Simulation summary

r²SCAN predicts that tetragonal MgAg6In2 (No. 136) has a volume-normalised absorption cross-section of a small spherical particle in water over 400–700 nm of 16 μm²/μm³ and a volume-normalised absorption cross-section of a small spherical particle in water over 700–1350 nm of 2.8 μm²/μm³.